Task: estimate the HISS result for CoNi4 (space group Immm) (remark: doubtful: the cell isn't fully relaxed).
Answer: density of states within about 0.2 eV of the Fermi level 0.309 states/eV per atom, spin polarisation near the Fermi level -35.69 % and largest spin moment on one atom 2.361 μB

Q: What does r2SCAN+SOC give for ZrTaRu2 (space group P4/mmm)?
A: The density of states within about 0.2 eV of the Fermi level is 0.769 states/eV per atom.

Task: estimate the HSE06 hybrid DFT result for Ta3RuN4 (space group P-3m1).
Answer: density of states within about 0.2 eV of the Fermi level 0.555 states/eV per atom

Task: estimate the HSE06 hybrid DFT result for W5Ti3 (space group P-4m2) (remark: doubtful).
Answer: density of states within about 0.2 eV of the Fermi level 0.755 states/eV per atom

Task: estimate the r2SCAN meta-GGA result for Zr2AuAg (space group Pmmm).
Answer: density of states within about 0.2 eV of the Fermi level 0.994 states/eV per atom, mean Fermi velocity 4.510 10⁵ m/s, Drude plasma energy (mean over directions) 6.233 eV and resistivity times mean free path, ρλ (mean over directions) 7.294 10⁻¹⁶ Ω m²

Q: What does DFT-LDA give for HfSeTe (space group P3m1) (+3% biaxial strain in the (0001) plane, other dimensions held)?
A: The density of states within about 0.2 eV of the Fermi level is 0.199 states/eV per atom, the mean Fermi velocity is 3.484 10⁵ m/s, the energy relative to the unstrained cell is 12.94 meV/atom and the mean in-plane stress, positive in tension is 3.015 GPa.

Q: What does DFT-LDA give for LaAuGa2 (space group R-3m)?
A: The density of states within about 0.2 eV of the Fermi level is 0.489 states/eV per atom and the mean Fermi velocity is 5.449 10⁵ m/s.

Task: estimate the HISS result for CuTaAl6 (space group P4/mmm).
Answer: density of states within about 0.2 eV of the Fermi level 0.388 states/eV per atom